Computed values

Compound; Symmetry; System; Functional; Remark; Change in the rigid work of separation per Si atom (from the pure crystal's) [eV]; Peak traction (in rigid separation) [GPa]; Relative change in the peak traction (from the pure crystal's) [%]
TiN; #225; (100) cleavage through a layer of substitutional Si on Ti sites, 2.79 Si/nm² (1 per 4 in-plane primitive cells), charge-neutral cell, cleaved between planes 2.12 Å apart, Ti and N in the outermost layer of both faces; r²SCAN; not checked against measurements; -0.05; 33.2; 3.6